{"formula": "solid In2(C4H7O3)2(Me)4 (C4H7O3 has SMILES COC(=O)C(C)[O-])", "case": "molecular crystal, space group P1, 1 formula unit per primitive cell", "xc": "rev-vdW-DF2", "average In-O bond distance [angstrom]": 2.329, "average In-C bond distance [angstrom]": 2.167, "shortest C···H contact between neighbouring molecules [angstrom]": 2.78, "shortest O···H contact between neighbouring molecules [angstrom]": 2.59, "smallest intermolecular H–H separation [angstrom]": 2.32, "shortest In···C contact between neighbouring molecules [angstrom]": 3.89}